Computed values

At the HSE06 hybrid DFT level, Mg$_\text{Hf}$–Sc$_\text{Hf}$ in ferroelectric orthorhombic hafnium oxide (charge 0, spin 1/2, about C1 symmetry, nucleus: O with 2 Hf at 2.12 to 2.16 Å and 1 Mg at 2.43 Å, with the most spin) (remark: a lower, rearranged state exists; the electron may be partly the host's own) shows a ¹⁷O A$_{iso}$ of -44.9 MHz, an electron–nuclear dipolar coupling constant T for ¹⁷O (A∥ = A$_{iso}$ + 2T) of -121 MHz, a ¹⁷O quadrupole coupling constant of -13.9 MHz, a η$_Q$ of 0.16, an integrated spin magnetization in the atom's Voronoi volume of 0.802 electrons and a net s-electron spin within the atom's projector augmented-wave sphere of 0.011 electrons. At the r2SCAN on HSE06 geometries level, La$_\text{Al}$–Si$_\text{Al}$ in corundum (alumina) (charge 0, spin 1/2, about C1 symmetry, nucleus: O with 1 Si at 1.72 Å and 3 Al at 1.92 to 2.09 Å, 1.72 Å from the atom with the most spin) (remark: this charge is never the stable one; in a test radical the isotropic part was over 25% off the all-electron value) shows a ¹⁷O A$_{iso}$ of -64.3 MHz and an electron–nuclear dipolar coupling constant T for ¹⁷O (A∥ = A$_{iso}$ + 2T) of -6.47 MHz.